Calculated properties

With r2SCAN, we obtain for antipolar orthorhombic (Pbca) Hf0.5Zr0.5O2 with Sc on 12.5% of the cation sites and Mo on 6.25% of the cation sites (stress-free, one quasi-random Hf13Zr13Sc4Mo2O64 cell) (remark: not checked against measurements) a short lattice constant of the pseudocubic cell of 5.013 Å, a middle pseudocubic lattice parameter of 5.067 Å and a length of the longest pseudocubic cell edge of 5.235 Å.

With ωB97M-V//ωB97X-D3(BJ), we obtain for the product complex of the gas-phase ligand exchange Ni(CH2CHCH2)Cp + SiH(CH3)3 → NiHCp + Si(CH2CHCH2)(CH3)3 (singlet) (remark: not checked against measurements) an enthalpy relative to the separated reactants at 298 K of -21.1 kJ/mol.

Calculations on the (Al_Hf–Al_Hf) defect complex in baddeleyite-type HfO2 (net spin 0 μB at charge 0 and 1 μB at charge -1, in a metastable form at charge -1) with HSE06 (remark: a lower electronic state was found; one charge is never the lowest (negative U); the host also self-traps holes; such barriers missed their lab check, and real ones can be far lower) yield a height of the crossing point above the initial-state minimum in the configuration coordinate diagram, hole capture at q = -1 of 0.09 eV.

With PBEsol ΔSCF on r²SCAN geometries, we obtain for N on O's site next to a vacancy of O in alpha-SnO [P4/nmm] (charge +1, atom: N with 4 Sn at 2.15 to 2.24 Å, part of the defect) (remark: such values missed their lab check) a N 1s core-level binding energy shift relative to substitutional N on the O site in charge state -1 of 0.59 eV.

With r²SCAN + one-dimensional multiphonon theory with HSE06 coupling, we obtain for Ni on Ga's site in zinc-blende GaP [F-43m] (net spin 3 μB at charge 0 and 2 μB at charge -1) (remark: from an extrapolated curve; such values missed their lab check badly, and real capture can be far faster) a direct MPE hole capture cross section at 300 K (initial charge -1) of 5.1e-16 cm².

Calculations on the product complex of the gas-phase ligand exchange Co(Me-amd)2 + AlH3 → CoH(Me-amd) + AlH2(Me-amd) (quartet; Me-amd: N,N'-dimethylacetamidinate) with ωB97X-D3(BJ) yield a ΔS with respect to the free reactants at 298 K and 1 bar of -189.2 J/(mol K), a cobalt–aluminum interatomic distance for the additional bond joining the reactants of 2.66 Å, a Co-Al MBO (additional reactant–reactant bond) of 0.23, a cobalt–hydrogen interatomic distance for the additional bond joining the reactants of 1.75 Å, a Co-H MBO (additional reactant–reactant bond) of 0.35 and a nitrogen–aluminum interatomic distance for the additional bond joining the reactants of 1.89 Å.

Calculations on one impact of a neutral 15 eV Ar atom on pristine (100) facet of MgO (incident along the normal, aimed at a point 0.1 Å from the middle of the widest gap between the top atoms, on a line that passes 1.40 Å from O at the top and 1.45 Å from Mg at the top, slab at 0 K, depths below the host's highest atom, negative above it) with r²SCAN molecular dynamics (remark: one trajectory, not a mean) yield a projectile dNN (t = 74 fs) of 2.48 Å, a projectile dNN (t = 107 fs) of 2.44 Å, a projectile dNN (t = 125 fs) of 2.59 Å, a projectile dNN (t = 138.7 fs) of 3.04 Å, a projectile dNN (t = 151.8 fs) of 3.63 Å and a projectile dNN (t = 164.9 fs) of 4.28 Å.

Calculations on a surface N atom (bonded to 5 Ta, and to Si of the adsorbate; 0.1 Å above the adsorbate-free surface's top heavy atom) beside intact adsorbed Si(OEt)4 on bare, distorted (100) surface of cubic TaN (coverage 0.65 per nm²) with PBEsol ΔSCF on r²SCAN+rVV10 geometries (remark: its lab check passed, but had no case like this; the thin slab distorts; the surface is metastable, as it has a lower form; the slab is probably too thin, so it may be 0.4 eV off) yield a N 1s binding energy (referenced to the Fermi level, calibrated to one measured line) of 398.39 eV and a nitrogen 1s core-electron binding energy shift (ΔCEBE) from the same level in the substrate of -0.25 eV.

With r²SCAN+rVV10, we obtain for Hf0.5Zr0.5O2 in the tetragonal P42/nmc phase with 6.25% barium and 6.25% tungsten substitution on the cation sublattice (stress-free, one quasi-random Hf14Zr14Ba2W2O64 cell) (remark: the tetragonal cell is distorted, and is tetragonal only on average) an ECN(W) of 4.7, a mean bond distance of W to its bonded neighbours of 1.862 Å, an ECN(O) of 3.0 and a mean bond distance of O to its bonded neighbours of 2.116 Å.

With LAK on r²SCAN geometries, we obtain for an In atom (bonded to 5 O; 3.62 Å from the defect) at an O vacancy (charge +2; the missing O was bonded to 2 In and 1 Zn; nearest metals Zn at 2.2 Å, In at 2.3 Å, In at 2.4 Å, Zn at 2.7 Å and In at 3.0 Å) in amorphous In-Ga-Zn oxide (In:Ga:Zn = 3:1:2) (remark: such values missed their lab check, which had only other elements; a learned potential made the glass; includes a lasting rearrangement of the glass) an indium-115 quadrupolar coupling C_Q of -110 MHz.

With r²SCAN+rVV10, we obtain for erbium-doped HfO2 in the polar Pca2_1 phase, Er on 6.25% of cation sites with compensating V_O on 1.56% of O sites (clamped to the polar phase's (111) plane at 0% biaxial strain, in its own lowest orientation, one quasi-random Hf30Er2O63 cell) (remark: not checked against measurements) a short lattice constant of the pseudocubic cell of 5.033 Å, a middle pseudocubic lattice parameter of 5.077 Å and a length of the longest pseudocubic cell edge of 5.239 Å.

With LAK with a full core hole on r²SCAN geometries, we obtain for an O atom (neighbours Ga at 1.82 Å (which has 5 O), Ga at 1.82 Å (4 O), Ga at 1.93 Å (5 O)) in amorphous Ga2O3 (defect-free, quenched sample 7, 1 eV broadening, energy scale calibrated to ZnO's measured peak) (remark: not checked against measurements; a learned potential made the glass) an oxygen K-edge photoabsorption cross section at peak 1 of 3 of 1.00 Mb, an O K-edge XAS peak cross-section (peak 2 of 3) of 0.82 Mb and an absolute height of the 3rd of 3 oxygen K-edge absorption peaks of 0.44 Mb.

Calculations on the reaction Si-O + NH3 → Si-NH2 + H-O of one molecule with one Si-O bond in amorphous CaMgSi2O6 (at one 1.62 Å bond picked for a low transition state, with the attacked Si bonded to 4 O, and the leaving O to 1 Si, 2 Mg and 1 Ca at angles of 77°, 96° and 147° to the bond) with transition-state theory on r²SCAN+rVV10 (remark: not checked against measurements; a learned potential made the glass; other bonds change too; the highest of 3 saddles; includes the molecule's move from another atom, where it may react more easily; rough, as the saddle's unstable mode wasn't resolved; the attacked bond doesn't fully break; no tunnelling or back reaction) yield a log₁₀(k0/s⁻¹) at 25 °C, with the zero-point term absorbed into the prefactor k0 of 14.3, a log₁₀(k0/s⁻¹) at 400 °C, with the zero-point term absorbed into the prefactor k0 of 13.5 and a log₁₀(k0/s⁻¹) at 900 °C, with the zero-point term absorbed into the prefactor k0 of 13.4.

With HSE06, we obtain for the Sb_La defect in hexagonal La2O3 [P-3m1, no. 164] (charge +1, spin 1/2, about C3v symmetry, nucleus: La with 7 O at 2.34 to 2.66 Å, 3.65 Å from the atom with the most spin, mean of 3 alike) (remark: this charge is never the stable one; the isotropic part lacks core polarization) a ¹³⁹La isotropic hyperfine coupling constant of 7.78 MHz and an anisotropic ¹³⁹La hyperfine coupling constant b (A∥ = a + 2b) of 0.88 MHz.

With rev-vdW-DF2, we obtain for Ru(cymene)(chd) adsorbed on Ru(0001) precovered with 5.0 O per nm² (1.59 nm² cell, chd: 1,3-cyclohexadiene, cymene: p-cymene) (remark: this method missed its lab check on clean surfaces) an adsorption energy E_ads (negative = bound) of -1.48 eV and a change in adsorption energy relative to the clean surface (positive = weaker binding) of 0.35 eV.

With r2SCAN, we obtain for an O atom (neighbours Ga at 1.83 Å (which has 4 O), Ga at 1.90 Å (3 O), In at 2.11 Å (5 O); 2.42 Å from the defect) at an O vacancy holding one H (charge +1; as H on metal; the missing O was bonded to 1 In and 2 Ga; nearest metals Ga at 1.7 Å, In at 2.2 Å, Ga at 2.4 Å, In at 3.2 Å and Ga at 3.6 Å) in amorphous indium gallium oxide with an atomic In:Ga ratio of 1:2 (remark: such values missed their lab check; a learned potential made the glass) a ¹⁷O C_Q of 4.68 MHz and an asymmetry parameter of the nuclear quadrupole interaction of 0.21.

With r²SCAN+rVV10//rev-vdW-DF2, we obtain for the reaction Mo(CH2CHCH2)Cp(CO)2(g) + 23/3 O3(g) → Mo(s) + 10 CO2(g) + 5 H2O(g) (remark: this method missed its lab check, putting depositions too far uphill) a ΔEel for the reaction of -61.83 eV, a thermodynamic driving force as ΔG of reaction at 200 °C, each gas at 1 bar of -65.50 eV, a thermodynamic driving force as ΔG of reaction at 300 °C, each gas at 1 bar of -66.35 eV and a thermodynamic driving force as ΔG of reaction at 400 °C, each gas at 1 bar of -67.18 eV.

Calculations on an O atom (bonded to 2 In and 1 Zn; 3.38 Å from the defect) at an O vacancy with one H 4.1 Å away (charge +1; as H on metal; the missing O was bonded to 2 Ga and 1 Zn; the metals nearest to the vacant site are Zn at 2.0 Å, Ga at 2.5 Å, Ga at 3.3 Å, In at 3.6 Å and In at 3.7 Å) in underdense amorphous InGaZnO4 of density 4.75 g/cm³ with HSE06 on r²SCAN geometries (remark: such values missed their lab check; a learned potential made the glass; includes a lasting rearrangement of the glass) yield a ¹⁷O C_Q of 5.47 MHz.

With RPBE ΔSCF on r²SCAN+rVV10 geometries, we obtain for a C atom (in C4H12NSi; bonded to 3 H and Si, and to Ta of the surface) of reacted SiMe2(NMe2)2 (split into C4H12NSi (on Ta), C2H5N (on Ta) and H (on Ta)) on pristine Ta(110) (coverage 0.81 per nm²) (remark: not checked against measurements; other products may be lower) a vacuum-referenced C 1s binding-energy shift (work function of the adsorbate-free surface added) vs. gas-phase SiMe2(NMe2)2 (C bonded to 3 H and Si) of -0.84 eV.

Calculations on the reaction ScCp3(g) + 63/5 Al(CH3)2Cl(g) → Al3Sc(s) + 33/10 AlCp(g) + 63/10 Al(CH3)Cl2(g) + 3/2 H2(g) + 87/5 CH3(g) with ωB97M(2) with measured sublimation enthalpies and rev-vdW-DF2's formation energy of the solid (remark: the same calculation in ωB97M-V missed its lab check) yield a ΔHr at 298 K of 36.11 eV.

With BEEF-vdW on rev-vdW-DF2 geometries, we obtain for an ordered monolayer of the alcohol C18H38O (R-OH → RO* + H*, R = octadecyl, H* on a surface anion) on unmodified AlN (10-10) surface (remark: this kind of calculation missed its lab check) a grafting density giving the lowest per-molecule energy (of 2.59, 3.24 and 4.32) of 3.24 molecules/nm².

Calculations on an F atom (bonded to Si of the surface) of reacted HF (split into F (on Si) and H (on C)) on bare 4H-SiC(11-20) (coverage 0.93 per nm²) with HSE06 ΔSCF on r²SCAN+rVV10 geometries (remark: other products may be lower) yield a F 1s BE (vs. E_vac of the adsorbate-free surface, one-point calibration to experiment) of 690.49 eV.

With HSE06 on r²SCAN geometries, we obtain for an In atom (bonded to 6 O at 2.10 to 2.28 Å) in amorphous indium zinc oxide with an atomic In:Zn ratio of 2:1 (defect-free, quenched sample 4) (remark: such values missed their lab check, which had only other elements; a learned potential made the glass) an indium-115 quadrupolar coupling C_Q of -173 MHz.

With RPBE on rescaled r²SCAN geometries, we obtain for a freestanding 1.89 nm thick membrane with (001) surface orientation, made of Pt2Si [I4/mmm, no. 139] (13 atomic layers, both faces Si-terminated, 300 K, current along [010]) (remark: not checked against measurements) a ballistic conductance per unit width of 10.3 G₀/nm, an area-specific ballistic conductance G_bal/A of 0.420 ×10¹⁵ S/m², a ballistic G/A as a fraction of the bulk value of 0.858 and a fraction of bulk conductivity at the same constant scattering time of 0.540.